Simulation summary

theta-TaN (P-6m2), at 600 K by r²SCAN => median free path (heat carriers) 330 nm, median speed (heat carriers) 2.9 km/s, median lifetime (heat carriers) 76 ps
VP<sub>2</sub>O<sub>7</sub> (C2/c, no. 15), at 300 K by r2SCAN+U => median free path (heat carriers) 40 nm, median speed (heat carriers) 3.2 km/s, median lifetime (heat carriers) 11 ps
AuOF (R-3, no. 148), at 600 K by r²SCAN => median free path (heat carriers) 26 nm, median speed (heat carriers) 2.1 km/s, median lifetime (heat carriers) 10 ps
Ba2Pd(PO4)2 (C2/m), at 300 K by r²SCAN => median free path (heat carriers) 35 nm, median speed (heat carriers) 2.5 km/s, median lifetime (heat carriers) 13 ps
rutile NiF2 (P42/mnm), at 300 K by r2SCAN+U => median free path (heat carriers) 24 nm, median speed (heat carriers) 3.0 km/s, median lifetime (heat carriers) 7.2 ps
KSmHP3O10 (P-1), at 600 K by r²SCAN => median free path (heat carriers) 7.0 nm, median speed (heat carriers) 2.5 km/s, median lifetime (heat carriers) 2.7 ps
AlNiMnTi (F-43m, no. 216), at 300 K by r²SCAN => median free path (heat carriers) 40 nm, median speed (heat carriers) 3.7 km/s, median lifetime (heat carriers) 13 ps
SnK<sub>4</sub>Te<sub>2</sub>Se<sub>2</sub> (Pnma, no. 62), at 300 K by r2SCAN+rVV10 => median free path (heat carriers) 13 nm, median speed (heat carriers) 1.4 km/s, median lifetime (heat carriers) 7.9 ps
NbGdO<sub>4</sub> (P2/c, no. 13), at 300 K by r²SCAN => median free path (heat carriers) 30 nm, median speed (heat carriers) 3.0 km/s, median lifetime (heat carriers) 9.5 ps
MoGd<sub>6</sub>O<sub>12</sub> (R-3, no. 148), at 600 K by r²SCAN => median free path (heat carriers) 19 nm, median speed (heat carriers) 2.7 km/s, median lifetime (heat carriers) 5.0 ps
TaTiC<sub>2</sub> (P4/mmm, no. 123), at 300 K by r²SCAN => median free path (heat carriers) 120 nm, median speed (heat carriers) 3.5 km/s, median lifetime (heat carriers) 35 ps
Tl2Ag2US4 (C2/m), at 300 K by r²SCAN => median free path (heat carriers) 2.6 nm, median speed (heat carriers) 1.1 km/s, median lifetime (heat carriers) 3.3 ps
V2SiO4 (Fd-3m), at 600 K by r2SCAN+U => median free path (heat carriers) 38 nm, median speed (heat carriers) 4.4 km/s, median lifetime (heat carriers) 8.3 ps
ordered Hf<sub>0.25</sub>Ti<sub>0.75</sub>N (Pm-3m, no. 221), at 600 K by r²SCAN => median free path (heat carriers) 63 nm, median speed (heat carriers) 3.9 km/s, median lifetime (heat carriers) 18 ps
CaNi2TeO6 (R3), at 300 K by r2SCAN+U => median free path (heat carriers) 61 nm, median speed (heat carriers) 3.4 km/s, median lifetime (heat carriers) 12 ps
PdBa<sub>4</sub>O<sub>6</sub> (R-3c, no. 167), at 300 K by r²SCAN => median free path (heat carriers) 21 nm, median speed (heat carriers) 2.2 km/s, median lifetime (heat carriers) 9.6 ps
MgGeN<sub>2</sub> (I-42d, no. 122), at 300 K by r²SCAN => median free path (heat carriers) 190 nm, median speed (heat carriers) 4.8 km/s, median lifetime (heat carriers) 36 ps
VHf<sub>2</sub>Ba<sub>3</sub>O<sub>9</sub> (C2/m, no. 12), at 600 K by r2SCAN+U => median free path (heat carriers) 8.2 nm, median speed (heat carriers) 2.5 km/s, median lifetime (heat carriers) 3.4 ps
NiInCr4Se8 (F-43m), at 600 K by r²SCAN => median free path (heat carriers) 43 nm, median speed (heat carriers) 2.2 km/s, median lifetime (heat carriers) 14 ps
ReIn<sub>6</sub>O<sub>12</sub> (R-3, no. 148), at 300 K by r²SCAN => median free path (heat carriers) 13 nm, median speed (heat carriers) 2.7 km/s, median lifetime (heat carriers) 4.1 ps
ZrGe<sub>2</sub> (Cmcm, no. 63), at 600 K by r²SCAN => median free path (heat carriers) 11 nm, median speed (heat carriers) 2.6 km/s, median lifetime (heat carriers) 4.6 ps
GaInZnSe<sub>2</sub>S<sub>2</sub> (C2, no. 5), at 300 K by r²SCAN => median free path (heat carriers) 120 nm, median speed (heat carriers) 2.2 km/s, median lifetime (heat carriers) 46 ps
TaAg<sub>3</sub>Se<sub>4</sub> (P-43m, no. 215), at 300 K by r2SCAN+rVV10 => median free path (heat carriers) 43 nm, median speed (heat carriers) 1.3 km/s, median lifetime (heat carriers) 33 ps
CrAl<sub>2</sub>S<sub>4</sub> (P-1, no. 2), at 300 K by r²SCAN => median free path (heat carriers) 4.7 nm, median speed (heat carriers) 3.0 km/s, median lifetime (heat carriers) 1.7 ps
TaAgCs<sub>2</sub>S<sub>4</sub> (Fddd, no. 70), at 300 K by r2SCAN+rVV10 => median free path (heat carriers) 4.9 nm, median speed (heat carriers) 1.3 km/s, median lifetime (heat carriers) 4.4 ps
PdTa<sub>2</sub>Se<sub>2</sub>S<sub>4</sub> (C2/m, no. 12), at 600 K by r2SCAN+rVV10 => median free path (heat carriers) 54 nm, median speed (heat carriers) 2.8 km/s, median lifetime (heat carriers) 17 ps
RuFeHfGe (F-43m, no. 216), at 600 K by r²SCAN => median free path (heat carriers) 17 nm, median speed (heat carriers) 2.7 km/s, median lifetime (heat carriers) 5.9 ps
kesterite ZnAg<sub>2</sub>GeS<sub>4</sub> (I-4, no. 82), at 300 K by r²SCAN => median free path (heat carriers) 7.5 nm, median speed (heat carriers) 1.5 km/s, median lifetime (heat carriers) 5.5 ps
RuGaFeO<sub>6</sub> (P-31c, no. 163), at 600 K by r2SCAN+U => median free path (heat carriers) 12 nm, median speed (heat carriers) 3.5 km/s, median lifetime (heat carriers) 2.5 ps
CuPt-ordered GaAs<sub>0.5</sub>P<sub>0.5</sub>, at 300 K by r²SCAN => median free path (heat carriers) 340 nm, median speed (heat carriers) 2.9 km/s, median lifetime (heat carriers) 110 ps
TbBi2O4Cl (P4/mmm), at 300 K by r²SCAN => median free path (heat carriers) 28 nm, median speed (heat carriers) 2.2 km/s, median lifetime (heat carriers) 14 ps
Sr<sub>3</sub>Ba<sub>3</sub>As<sub>4</sub>P<sub>2</sub> (P-62m, no. 189), at 600 K by r2SCAN+rVV10 => median free path (heat carriers) 13 nm, median speed (heat carriers) 2.1 km/s, median lifetime (heat carriers) 5.1 ps